Calculated properties

[HSE] tetragonal PdCu3 (100) surface (I4/mmm, No. 139), 9.2 Å film (remark: doubtful: it includes the strain energy of another functional's geometry): E_surf = 1.41 J/m^2
[r2SCAN+rVV10] rhombohedral FePt2Au (11-20) surface (R-3m, No. 166), 6.9 Å film (remark: doubtful: it includes the strain energy of another functional's geometry): E_surf = 2.17 J/m^2